Simulation summary

According to r2SCAN meta-GGA, ZnAg<sub>3</sub> [Pmmm] has a resistivity ρ at 300 K of 4.0 micro-ohm cm.
According to r2SCAN meta-GGA, YLaAl<sub>2</sub>Si<sub>2</sub> [P-3m1] has a resistivity ρ at 300 K of 25.2 micro-ohm cm.
According to GGA-PBEsol, Hf2ZrTiN2 [Amm2] has a resistivity ρ at 300 K of 27.0 micro-ohm cm.
According to GGA-PBEsol, Zr<sub>4</sub>GaSnC<sub>2</sub> [P-6m2] has a resistivity ρ at 300 K of 19.3 micro-ohm cm.
According to GGA-PBEsol, MgTiCu<sub>2</sub>Ga<sub>2</sub> [P-3m1] (fixed MgScCu<sub>2</sub>Ga<sub>2</sub> cell) has a resistivity ρ at 300 K of 14.7 micro-ohm cm.
According to GGA-PBEsol, PdCu<sub>5</sub> [P-62m] has a resistivity ρ at 300 K of 2.9 micro-ohm cm.
At the r2SCAN meta-GGA level, TaVGe<sub>2</sub>Si<sub>2</sub> [Amm2] shows a resistivity ρ at 300 K of 12.4 micro-ohm cm.
At the r2SCAN meta-GGA level, IrCu3 [I4/mmm] shows a resistivity ρ at 300 K of 19.9 micro-ohm cm.